## hydroxylated monoclinic HfO2(-111), with 2.3 terminal OH and 2.3 bridging OH per nm², Hf atom (in Cl3Hf; bonded to 3 Cl, and to 3 O of the surface) of the adsorbed product of the step O-H* + HfCl4 → O-HfCl3* + HCl, coverage 0.76 per nm²
r²SCAN ΔSCF on r²SCAN+rVV10 geometries results
remark: its lab check passed, but had no case like this; the product may have lower forms; less sure for a transition metal in a compound
E_B(Hf 4f7/2) − E_B(substrate Hf 4f7/2): 0.65 eV
initial-state contribution to the Hf 4f7/2 core-level shift relative to the substrate peak: 0.53 eV
relaxation contribution to the Hf 4f7/2 chemical shift with respect to the substrate peak: 0.12 eV

## chlorine substituting for oxygen in amorphous InGaZnO4 with a low density of 4.75 g/cm³, E_F at the CB minimum, chemical potentials set to half the Cl2 and O2 energies, oxygen site previously 1.83 Å from Ga, 2.00 Å from Zn and 2.06 Å from In
HSE06 (relaxed in HSE06) results
remark: a learned potential made the glass; not checked against measurements; one site in one model
ΔE_f (charge +1): 1.80 eV